When a neutral native nitrogen interstitial (N$_\text{i}$) in beta-Ge$_3$N$_4$ (supercell of 28 atoms) is calculated with PBE, the M$_{tot}$ per cell is 1 μ_B and the highest spin magnetic moment among all atomic sites is 0.311 μ_B.